DFT results

At the rev-vdW-DF2 level, the elementary step TiF4* + AlH3* → AlH3F* + TiF3* on Al-terminated Al3Ti(110) (remark: this method puts whole depositions too far uphill) shows a reaction energy (each species adsorbed separately) of 0.58 eV. At the ωB97M-V without VV10//ωB97X-D3(BJ) level, gaseous Zn(Me-amd) (name: (N,N'-dimethylacetamidinato)zinc) (remark: not checked against measurements) shows a mean static electronic polarizability of 15.6 Å³.